DFT results

A Ta atom (bonded to 3 O at 1.99 to 2.12 Å and 5 N at 2.19 to 2.52 Å; bonded to the added O; 0.5 Å outside the electrode's outer plane) at interstitial O (2.2 Å into the amorphous HfO2 from the electrode's outer plane) in a stack of TaN(001)/a-HfO₂/TaN(001) stack with 4.8 extra O atoms per nm² was studied in LAK ΔSCF on r²SCAN geometries (remark: atoms' shifts narrowly missed their lab check; one small model of the interface; the stack has a lower, rebuilt form), where its defect-induced shift in the Ta 4f binding energy of the same atom equals 0.12 eV. Within PBEsol ΔSCF on r²SCAN geometries, interstitial Ta in 4H-SiC (P63mc) (4H polytype, charge -1, atom: Ta with 6 C at 2.21 to 2.38 Å and 6 Si at 2.27 to 2.41 Å, part of the defect) (remark: such values missed their lab check, which had only other elements; the frozen core may make Ta's shifts 10 to 20% too large; less sure, as charge may have moved towards the hole) is found to have a Ta 4f binding energy minus that of tantalum substituting for silicon in charge state +1 of -4.12 eV.